r2SCAN on HSE06 geometries gives yttrium substituting for aluminum complexed with a nitrogen vacancy (Y<sub>Al</sub>–V<sub>N</sub>) in 2H-AlN (charge -1, spin 1, about Cs symmetry, nucleus: Al with 4 N at 1.86 to 1.90 Å, 5.32 Å from the atom with the most spin, mean of 2 alike) (remark: the ground state is unsure; the isotropic part lacks core polarization) a ²⁷Al isotropic hyperfine coupling constant of 16.5 MHz and an axial part b of the aluminum-27 hyperfine interaction (A∥ = A<sub>iso</sub> + 2b) of 1.08 MHz.

PBEsol ΔSCF on r2SCAN geometries predicts that a Hf atom (bonded to 4 O at 2.01 to 2.10 Å, 1 H at 2.29 Å and 1 N at 2.43 Å; bonded to the added H; 2.5 Å into the monoclinic HfO2(001) from the electrode's outer plane) at interstitial H (1.8 Å into the monoclinic HfO2(001) from the electrode's outer plane) in a stack of TaN–monoclinic HfO<sub>2</sub>–TaN junction with all three layers (001)-oriented (remark: atoms' shifts narrowly missed their lab check; one small model of the interface; the stack has a lower, rebuilt form; a final state screened by an electron from the metal, up to 1 eV under the poorly screened one; the oxide's binding energies are probably too high) has a Hf 4f binding energy relative to gas-phase HfF<sub>4</sub> (solid referenced to the Fermi level, gas to the vacuum level) of -7.89 eV.

rev-vdW-DF2 predicts that PF adsorbed on Al-terminated Ni2Al3(10-11) has a shortest adsorbate-to-substrate P–Al bond distance of 2.50 Å and an adsorbate F–P bond length of 1.66 Å.

r2SCAN+rVV10 gives the band of the bend of OH bonded to Hf and Si (one mode per cell) at the reacting site after the step O-H* + HfCp(NMe2)3 → O-Hf(NMe2)3* + CpH on Q³ α-cristobalite SiO<sub>2</sub>(101) surface (4.9 SiOH nm⁻²) (1.6 nm² surface cell) (remark: not checked against measurements; the product may have lower forms) an infrared intensity I<sub>⊥</sub> (per cell, field perpendicular to the surface plane) of 57 km/mol.

rev-vdW-DF2 gives the band of the Si-O stretch of O bonded to Ga and Si (one mode per cell) at the reacting site after the step O-H* + Si(OEt)4 → O-Si(OEt)3* + EtOH on a-InGaZnO<sub>4</sub> with 6.9 surface OH sites per nm² (1.2 nm² surface cell) (remark: such values missed their lab check in r2SCAN+rVV10; one small patch, and a learned potential made the glass; the product may have lower forms) a harmonic normal-mode frequency of 996 cm-1.

RPBE-D3//r2SCAN+rVV10 predicts that SiH<sub>2</sub>Cl<sub>2</sub> adsorbed on bare C(100)-(2×1), symmetric-dimer reconstruction (molecularly adsorbed at 0.99 per nm²) (remark: the same calculation in r2SCAN+rVV10 missed its lab check; at best metastable, as a reacted form is lower in r2SCAN+rVV10) has an adsorption energy (negative if bound) of -0.26 eV.

r²SCAN gives an In atom (neighbours O at 2.02, 2.06, 2.07 and 2.08 Å; nearest metal Ga at 3.32 Å) in amorphous In-Ga-Zn oxide (In:Ga:Zn = 1:4:1) (defect-free, quenched sample 6) (remark: not checked against measurements; a learned potential made the glass) an In 1s binding energy shift without final-state effects, relative to the In average in the defect-free film of 0.20 eV.

LAK on r2SCAN geometries gives an O atom (bonded to 4 In; 3.34 Å from the defect) at an O vacancy with one H 2.3 Å away (charge -1; as H on metal; the missing O was bonded to 1 In and 3 Zn; the metals nearest to the vacant site are In at 1.5 Å, Zn at 1.7 Å, Zn at 1.9 Å, Zn at 2.4 Å and Zn at 3.4 Å) in a-In-Zn-O (cation ratio In:Zn = 1:1) (remark: such values missed their lab check; a learned potential made the glass; it may ionize in a larger cell; metals trap two of the electrons, and in HSE06 such forms are almost never as stable as charge +1) a C_Q (e²qQ/h) of ¹⁷O of -1.99 MHz.

harmonic transition-state theory on rev-vdW-DF2 gives SiFCH3(ads) → SiCH3(ads) + F(ads) on the Pt(111) surface (remark: this method missed its lab check on barriers) a log10 of the rate constant of the forward reaction in s⁻¹ at 200 °C of -3.0, a log10 of the rate constant of the forward reaction in s⁻¹ at 300 °C of 0.0, a log10 of the rate constant of the forward reaction in s⁻¹ at 400 °C of 2.0 and a base-10 logarithm of the per-site reverse rate constant in s⁻¹ at 300 °C and unit coverages of 13.1.

harmonic transition-state theory on r2SCAN+rVV10//rev-vdW-DF2 gives the reaction Ru(cod)(CO)3* → Ru(cyclo[CCH2CH2CHCHCH2CH2CH])(CO)3* + H* on Ru(0001) precovered with 1.3 cod per nm² (1.59 nm² cell, cod: 1,5-cyclooctadiene) (remark: the same calculation in rev-vdW-DF2 missed its lab check on clean surfaces' barriers; an adsorbed state may be short-lived; only an estimate, as no saddle converged; may be too fast, as any rise to the separated fragments isn't counted) a log10 of the rate constant of the forward reaction in s⁻¹ at 200 °C of 8.1, a log10 of the rate constant of the forward reaction in s⁻¹ at 300 °C of 8.9 and a log10 of the rate constant of the forward reaction in s⁻¹ at 400 °C of 9.5.

PBEsol gives polar orthorhombic (Pca21) HfO2 with Na on 6.25% of the cation sites and compensating vacancies on 4.69% of the O sites (stress-free, one quasi-random Hf30Na2O61 cell, uniform polarization reversal through the tetragonal structure) (remark: not checked against measurements; the tetragonal structure is distorted) an activation barrier for ferroelectric switching of 13.8 meV per formula unit, an energy of the polarization-reversed state with respect to the starting state, for a fixed dopant arrangement of 7.4 meV per formula unit and a P<sub>s</sub> = ΔP/2 along the c axis of 37.9 μC cm⁻².

r²SCAN gives an O atom (bonded to 2 Ga and 1 Zn; 3.88 Å from the defect) at interstitial H (charge -1; as a hydroxyl; nearest metals Ga at 2.3 Å, Zn at 2.3 Å, Zn at 2.6 Å, Zn at 2.7 Å and Zn at 2.8 Å) in amorphous In-Ga-Zn-O (In:Ga:Zn = 1:3:6) (remark: such values missed their lab check; a learned potential made the glass; metals trap two of the electrons, and in HSE06 such forms are almost never as stable as charge +1) a C_Q (e²qQ/h) of ¹⁷O of 4.29 MHz and an EFG tensor asymmetry of 0.35.

PBEsol gives the band of the Hf-Cl stretch of Cl bonded to Hf (the higher in wavenumber of 2 such; one mode per cell) at the reacting site after the step HfCl4 → HfCl3* + Cl* on clean InAs(110) (1.6 nm² surface cell) (remark: the product may have lower forms) a harmonic normal-mode frequency of 403 cm-1.

r²SCAN predicts that a Zn atom (bonded to 4 O; 2.65 Å from the defect) at an O vacancy with one H 2.1 Å away (charge -1; as H on metal; the missing O was bonded to 2 In and 2 Zn; the metals nearest to the vacant site are In at 1.4 Å, Zn at 2.2 Å, Zn at 2.6 Å, Zn at 2.7 Å and In at 2.7 Å) in amorphous In-Ga-Zn-O (In:Ga:Zn = 5:1:6) (remark: such values missed their lab check; a learned potential made the glass; the structure isn't a minimum in HSE06; it may ionize in a larger cell; metals trap two of the electrons, and in HSE06 such forms are almost never as stable as charge +1) has an electric quadrupole interaction constant C_Q(⁶⁷Zn) of 20.8 MHz and an EFG tensor asymmetry of 0.48.

r2SCAN on r2SCAN+rVV10 geometries predicts that a surface Si atom (bonded to Si and 4 Ti, and to W of the adsorbate; level with the adsorbate-free surface's top heavy atom) beside intact adsorbed W(NtBu)2(NMe2)2 on clean C54-TiSi<sub>2</sub>(001) (coverage 0.64 × 10¹⁴ cm⁻²) (remark: the thin slab distorts; the surface is metastable, as it has a lower form; partly dissociated, with a bond stretched by over 18%; a bond of the surface opens) has a ground-state partial charge on Si from Bader analysis of -0.58 e and a final-state Bader charge of Si, including the core-hole charge of -1.11 e.

r2SCAN ΔSCF on r2SCAN+rVV10 geometries gives an O atom (bonded to C, and to La of the surface; accepting an H bond from O) of intact adsorbed hexafluoroacetylacetone (enol) on unfunctionalized (0001) face of hexagonal La<sub>2</sub>O<sub>3</sub> (coverage 0.83 × 10¹⁴ cm⁻²) (remark: its lab check passed, but had no case like this; the substrate's O line converged slowly; a little less sure, as it converged slowly) an O 1s binding energy shift relative to the substrate peak of 2.79 eV and a final-state relaxation term in BE(O 1s) − BE(substrate O 1s) of 1.22 eV.